DFT results

At the DD-PBE0 on HSE06 geometries level, Mn incorporated on the Hf sublattice (Mn_Hf) in HfO₄Zr (Pc) (polar orthorhombic phase, Hf and Zr in alternate (001) planes, charge +1, spin 2, about C1 symmetry, nucleus: Mn with 6 O at 1.87 to 1.99 Å, part of the defect and with the most spin) (remark: a state with opposed spins is lower; the ground state is unsure) shows a spin density integrated over the atom's Voronoi cell of 2.934 electrons. According to PBEsol on HSE06 geometries, Ca incorporated on the Sn sublattice (Ca_Sn) in rutile O₂Sn (charge 0, spin 1, about C2v symmetry, nucleus: Sn with 6 O at 2.04 to 2.07 Å, 4.73 Å from the atom with the most spin, mean of 4 alike) has a spin density integrated over the atom's Voronoi cell of -0.001 electrons. At the HSE06 level, Mn incorporated on the Si sublattice (Mn_Si) in zinc-blende GeSi (an ordered alloy, charge -2, spin 5/2, about Td symmetry, nucleus: Mn with 4 Ge at 2.46 Å, part of the defect and with the most spin) shows a spin density integrated over the atom's Voronoi cell of 4.649 electrons, an integrated s spin density inside the atomic PAW sphere of 0.041 electrons, a p-orbital spin population in the atom's PAW sphere of 0.086 electrons and an integrated d spin density inside the atomic PAW sphere of 4.147 electrons. According to PBEsol on HSE06 geometries, the Al–vacancy complex (Al_Si–V_C) in 3C-CSi (F4̄3m) (3C polytype, charge 0, spin 1/2, about Cs symmetry, nucleus: Si with 3 C at 1.87 to 1.90 Å, with the most spin) (remark: another electronic state than HSE06's) has a spin density integrated over the atom's Voronoi cell of 0.040 electrons.